Calculated properties

[r2SCAN+rVV10] hexagonal MoWTe₃Se in P6̄m2, hexagonal, temperature: 600 K: lattice thermal conductivity within one 100 nm grain (a) = 9.1 W/(m K), lattice thermal conductivity within one 100 nm grain (b) = 9.1 W/(m K), lattice thermal conductivity within one 100 nm grain (c) = 0.29 W/(m K)
[r2SCAN] orthorhombic ordered Sr₀.₅Ca₁.₅Si in Pmc2₁, orthorhombic, temperature: 300 K: lattice thermal conductivity within one 100 nm grain (a) = 1.4 W/(m K), lattice thermal conductivity within one 100 nm grain (b) = 1.3 W/(m K), lattice thermal conductivity within one 100 nm grain (c) = 1.3 W/(m K)
[r2SCAN] tetragonal NiSi₃P₄ in I4̄2m, tetragonal, temperature: 300 K: lattice thermal conductivity within one 100 nm grain (a) = 18 W/(m K), lattice thermal conductivity within one 100 nm grain (b) = 18 W/(m K), lattice thermal conductivity within one 100 nm grain (c) = 14 W/(m K)
[r2SCAN+rVV10] CrSBr in Pmmn, at 600 K: lattice thermal conductivity within one 100 nm grain (a) = 7.0 W/(m K), lattice thermal conductivity within one 100 nm grain (b) = 3.8 W/(m K), lattice thermal conductivity within one 100 nm grain (c) = 0.38 W/(m K)